{"compound": "orthorhombic strontium peroxide (SrO₂)", "space_group": "#71", "system": "(100) surface, 14.7 Å slab", "method": "r²SCAN+D3(BJ)-ATM", "computed E_g [eV]": 2.16}
{"compound": "tetragonal Mg₂Zn₄GeO₈", "space_group": "#139", "method": "HSE", "computed E_g [eV]": 3.53}